Simulation summary

Compound & Space group & Case & Method & Remark & Result \\
\hline
Ni interstitial in a-TiSi$_2$O$_6$ & - & charge +1, Fermi level at mid-gap, mean over cells' lowest sites & HSE06 on r²SCAN geometries & not checked against measurements; a learned potential made the glass; the glass settled further in some cells & solution energy referenced to the isolated Ni atom -3.65 eV \\
HBr adsorbed on Si/Ti-terminated C54-TiSi2(131) (axes a < b < c) & - & - & rev-vdW-DF2 & this method missed its lab check; some starts fell apart, so it may be short-lived & ΔE$_{ads}$ (negative for stable adsorption) -0.68 eV \\
amorphous indium-gallium oxide (1:2 In:Ga) & - & Ga atom (bonded to 4 O; 3.67 Å from the defect) at an O vacancy holding one H (charge -1; as H on metal; the missing O was bonded to 3 Ga; nearest metals Ga at 2.0 Å, Ga at 2.0 Å, Ga at 2.6 Å, In at 3.2 Å and Ga at 3.3 Å) & r2SCAN & not checked against measurements; a learned potential made the glass; metals trap two of the electrons, and in HSE06 such forms are almost never as stable as charge +1; without the cell's charged background, about 0.2 eV higher per unit of positive charge; with the core hole its sign may differ & Ga 1s XPS binding energy shift (initial-state approximation) referenced to the mean of all Ga sites in the defect-free film -0.06 eV; change in the atom's initial-state Ga 1s binding energy on introducing the defect -0.10 eV \\
amorphous mixed oxide of indium, gallium and zinc in the atomic proportions 1:4:1 & - & Ga atom (with a share of the trapped electrons; neighbours O at 1.91, 1.98 and 2.02 Å; nearest metal Ga at 2.65 Å; 1.55 Å from the defect) at an O vacancy holding one H (charge -1; as H on metal; the missing O was bonded to 2 Ga and 1 Zn; nearest metals Ga at 1.5 Å, Ga at 1.5 Å, Zn at 2.1 Å, Zn at 3.5 Å and Zn at 3.6 Å) & r2SCAN & such values missed their lab check; a learned potential made the glass; metals trap two of the electrons, and in HSE06 such forms are almost never as stable as charge +1 & C_Q(⁷¹Ga) -28.0 MHz; EFG tensor asymmetry 0.22 \\
Ge at an Ti site in a-TiB$_2$ & - & mean over sites & PBEsol on r²SCAN geometries & not checked against measurements; a learned potential made the glass & substitution energy relative to bulk Ge and bulk Ti 3.46 eV \\
3C-SiC & F-43m & $\mathrm{Fe_{Si}}$, net spin 4 μB at charge 0 and 5 μB at charge -1 & HSE06 + one-dimensional multiphonon theory & other routes probably dominate; such values missed their lab check badly, and real capture can be far faster & electron capture cross section by direct multiphonon emission at room temperature for the defect in charge state 0 7.4e-20 cm²; electron capture cross section by direct multiphonon emission at 150 K for the defect in charge state 0 6.5e-20 cm²; electron capture cross section by direct multiphonon emission at 450 K for the defect in charge state 0 1.3e-19 cm²; direct multiphonon electron capture coefficient at room temperature for the defect in charge state 0 1.5e-12 cm³/s; E$_a$ of the electron capture cross section around 300 K, defect initially in charge state 0 0.02 eV \\
cubic diamond (Fd-3m) with 3.12% substitution of C by Te (dopant density 5.5×10²¹ cm⁻³) & - & periodic array of neutral dopants, at the undoped r2SCAN lattice, site symmetry 3m, no spin-orbit coupling & TASK on r²SCAN geometries & not checked against measurements; another form is close in energy, and other methods may prefer it; its carriers are neither clearly free nor bound & computed average position of the impurity-derived gap band with respect to the valence band top 3.55 eV; computed lower edge of the in-gap impurity band relative to the VBM 2.77 eV; computed in-gap impurity band maximum above the valence band edge 3.90 eV; electron occupancy of the impurity band in the bandgap 97 %; Te character of the in-gap impurity band 34 %; contribution of the atoms neighboring Te to the in-gap impurity band 32 % \\
initially bare Cu(111), after adding 9.1 Cl per nm² & - & one impact of a neutral 15 eV Ar atom, incident along the normal, aimed at a point 0.1 Å from the middle of the widest gap between the top atoms, on a line that passes 0.09 Å from Cu 0.5 Å below the top and 1.39 Å from Cu 2.5 Å below the top, slab at 0 K, at the moment of the greatest force on the projectile & r²SCAN molecular dynamics & one trajectory, not a mean & F$_{projectile}$ 42.7 eV/Å; projectile distance to the closest copper atom 1.49 Å; depth of the incident particle beneath the highest host atom (negative when above) -0.88 Å; projectile KE 1.40 eV \\